First-principles data

With GGA-PBEsol, we obtain for tetragonal Li$_{2}$ScBS$_{4}$ in I-4, no. 82 an E$_{form}$ of -1.2 eV atom⁻¹. With GGA-PBEsol, we obtain for tetragonal LaTi$_{2}$PdAu in I4mm, no. 107 (on the lattice of LaTi2PdRh) a DOS within ~0.2 eV of E$_{F}$ of 1.252 states/eV per atom.